First-principles data

[DFT-r2SCAN] Li4RuH6 (R-3c): lattice constant a = 8.103 Å, lattice constant c = 9.876 Å
[DFT-r2SCAN] Sr-Mg-Pd compound SrMg2Pd (Cmcm), substitutional Ca impurity at the Sr site, substitution level 1/8 (remark: doubtful: the k-mesh, or the interpolation on it, may be too coarse): lattice constant a = 4.353 Å, lattice constant b = 11.26 Å, lattice constant c = 8.186 Å